Simulation summary

Within r²SCAN, Ca2Cu5Zn5 (Pmmm) is found to have an average Bader volume per Ca atom of 13.7 Å^3, an average Bader volume per Cu atom of 16.6 Å^3 and an average Bader volume per Zn atom of 15.9 Å^3.
Li3NpSb2Se6 (C2/m) was studied in r²SCAN, where its average Bader volume per Li atom equals 4.1 Å^3, its average Bader volume per Np atom equals 22.0 Å^3, its average Bader volume per Sb atom equals 21.9 Å^3 and its average Bader volume per Se atom equals 34.7 Å^3.
Na5PaS5 (C2/m) was studied in r²SCAN, where its average Bader volume per Na atom equals 9.9 Å^3, its average Bader volume per Pa atom equals 18.8 Å^3 and its average Bader volume per S atom equals 37.4 Å^3.
V4MoMn3 (P4/mmm) was studied in r²SCAN, where its average Bader volume per V atom equals 11.5 Å^3, its average Bader volume per Mo atom equals 17.8 Å^3 and its average Bader volume per Mn atom equals 14.9 Å^3.
Within r²SCAN, Rh2SnAs (P2_1/c) is found to have an average Bader volume per Rh atom of 17.0 Å^3, an average Bader volume per Sn atom of 17.9 Å^3 and an average Bader volume per As atom of 15.6 Å^3.
Within r²SCAN, SrZn2 (P6_3/mmc) is found to have an average Bader volume per Sr atom of 20.2 Å^3 and an average Bader volume per Zn atom of 23.3 Å^3.
Within r²SCAN, AmSiF7 (P2_1) is found to have an average Bader volume per Am atom of 17.0 Å^3, an average Bader volume per Si atom of 2.3 Å^3 and an average Bader volume per F atom of 13.7 Å^3.
Co4Cu (I4/m) was studied in r²SCAN, where its average Bader volume per Co atom equals 10.9 Å^3 and its average Bader volume per Cu atom equals 10.9 Å^3.
Within r²SCAN, Mg4Pt15In (P4/mmm) is found to have an average Bader volume per Mg atom of 4.9 Å^3, an average Bader volume per Pt atom of 18.3 Å^3 and an average Bader volume per In atom of 12.7 Å^3.
Within r²SCAN, Ca2Pd4AuSb3 (P-4m2) is found to have an average Bader volume per Ca atom of 14.9 Å^3, an average Bader volume per Pd atom of 22.0 Å^3, an average Bader volume per Au atom of 23.8 Å^3 and an average Bader volume per Sb atom of 25.5 Å^3.
BaLa2Te3 (Immm) was studied in r²SCAN+rVV10, where its average Bader volume per Ba atom equals 27.9 Å^3, its average Bader volume per La atom equals 25.6 Å^3 and its average Bader volume per Te atom equals 46.1 Å^3.
Within r²SCAN, K2Zn3S4 (Ibam) is found to have an average Bader volume per K atom of 21.5 Å^3, an average Bader volume per Zn atom of 13.1 Å^3 and an average Bader volume per S atom of 30.7 Å^3.
Sc4MgCu2Au (R-3m) was studied in r²SCAN, where its average Bader volume per Sc atom equals 12.6 Å^3, its average Bader volume per Mg atom equals 8.9 Å^3, its average Bader volume per Cu atom equals 30.4 Å^3 and its average Bader volume per Au atom equals 32.0 Å^3.
Within r²SCAN, V3Mo4 (R-3) is found to have an average Bader volume per V atom of 10.8 Å^3 and an average Bader volume per Mo atom of 17.3 Å^3.
Within r²SCAN, LaPtP (P6_3/mmc) is found to have an average Bader volume per La atom of 20.3 Å^3, an average Bader volume per Pt atom of 23.3 Å^3 and an average Bader volume per P atom of 20.0 Å^3.
Ba2Pd4Si3 (Cmce) was studied in r²SCAN, where its average Bader volume per Ba atom equals 23.6 Å^3, its average Bader volume per Pd atom equals 20.5 Å^3 and its average Bader volume per Si atom equals 17.4 Å^3.
Cs3PCl6 (P2_1/c) was studied in r²SCAN+rVV10, where its average Bader volume per Cs atom equals 38.8 Å^3, its average Bader volume per P atom equals 12.4 Å^3 and its average Bader volume per Cl atom equals 33.8 Å^3.
Within r²SCAN, CaEuP2O7 (P-1) is found to have an average Bader volume per Ca atom of 12.1 Å^3, an average Bader volume per Eu atom of 18.6 Å^3, an average Bader volume per P atom of 2.8 Å^3 and an average Bader volume per O atom of 15.5 Å^3.
CaNbN2 (R-3m) was studied in r²SCAN, where its average Bader volume per Ca atom equals 11.1 Å^3, its average Bader volume per Nb atom equals 10.9 Å^3 and its average Bader volume per N atom equals 13.2 Å^3.
Ba3InO (Pm-3m) was studied in r²SCAN+rVV10, where its average Bader volume per Ba atom equals 30.3 Å^3, its average Bader volume per In atom equals 56.7 Å^3 and its average Bader volume per O atom equals 16.6 Å^3.
Mg5PdZn4 (P4/mmm) was studied in r²SCAN, where its average Bader volume per Mg atom equals 6.2 Å^3, its average Bader volume per Pd atom equals 28.0 Å^3 and its average Bader volume per Zn atom equals 27.8 Å^3.
LiLuPtPb (F-43m) was studied in r²SCAN, where its average Bader volume per Li atom equals 3.6 Å^3, its average Bader volume per Lu atom equals 15.7 Å^3, its average Bader volume per Pt atom equals 28.5 Å^3 and its average Bader volume per Pb atom equals 27.7 Å^3.
K2NaGeF8 (P-1) was studied in r²SCAN, where its average Bader volume per K atom equals 18.5 Å^3, its average Bader volume per Na atom equals 9.2 Å^3, its average Bader volume per Ge atom equals 5.5 Å^3 and its average Bader volume per F atom equals 15.1 Å^3.
Dy2Hf2Mo7O28 (C2/c) was studied in r²SCAN, where its average Bader volume per Dy atom equals 13.1 Å^3, its average Bader volume per Hf atom equals 10.1 Å^3, its average Bader volume per Mo atom equals 11.3 Å^3 and its average Bader volume per O atom equals 17.8 Å^3.